Task: estimate the Boltzmann equation in the hybrid HSE06 result for CsCuO (space group Pnma).
Answer: coherence (tunnelling) conductivity normalised to total κ_L at room temperature (HSE06 + BTE) 16.63 %, κ_L anisotropy (max/min) at room temperature from the HSE06 phonon BTE 3.59, lowest directional lattice thermal conductivity at room temperature from the Boltzmann transport equation with HSE06 0.49 W/(m K), mean relative phonon linewidth at room temperature (BTE, HSE06) 6.64 % and average lattice thermal conductivity at room temperature (HSE06) 0.91 W/(m K)

Task: estimate the r2SCAN result for Hf3Pt3Sb4 (space group I-43d).
Answer: magnetic moment 0.0 μB/atom

Q: What does r2SCAN+U give for CdMnO3 (space group Pnma)?
A: The B_0 is 198 GPa.

Task: estimate the r2SCAN+rVV10 result for the Ca3PbSe4(310) surface (space group Pm-3m).
Answer: E_surf 0.7 J m-2